[PET-OMat-S (machine-learned potential)] Hg3Ru2Y (space group P6/mmm, hexagonal): C11 = -1.19 GPa, C12 = 219.7 GPa, C13 = 86.25 GPa, C33 = 207.1 GPa, C44 = 49.82 GPa
[GFN1-xTB (tight binding)] Mo3NbSe8 (space group P-6m2, hexagonal) (remark: doubtful: it relaxed to a cell whose proportions differ from the given one's by over 8%): V/N = 19.2 Å3/atom
[DFT (r2SCAN)] GaSc2N3 (space group Cmcm), -1.5% biaxial strain in the (100) plane: V/N = 12.5 Å3/atom
[PET-OMat-S (machine-learned potential)] MoCo5 (space group Cmmm): GH = 105.7 GPa, Hill-averaged Young's modulus = 264.9 GPa, Poisson's ratio (Voigt–Reuss–Hill average) = 0.253, polycrystalline P-wave velocity = 5.785 km s⁻¹, polycrystalline transverse sound velocity = 3.326 km s⁻¹, Debye temperature from elastic constants = 489.9 K